Computed values

Within MACE-MPA-0+D3(BJ) (machine-learned potential), Ba₂Cs₂STe₂ (space group C2/m) is found to have a V/N of 45.4 Å³ per atom.
Within r²SCAN, FeCo7 (space group Fmmm) is found to have a V/N of 10.9 Å³ per atom.
Hg₄Cd₂S₃Se₃ (space group Cm) (-2.4% biaxial strain in the (100) plane) was studied in WC, where its V/N equals 26.9 Å³ per atom.
Within PET-OMat-S (machine-learned potential), Sn₂AgScSe₄ (space group P1̄) (P2/m order) is found to have a V/N of 24.9 Å³ per atom.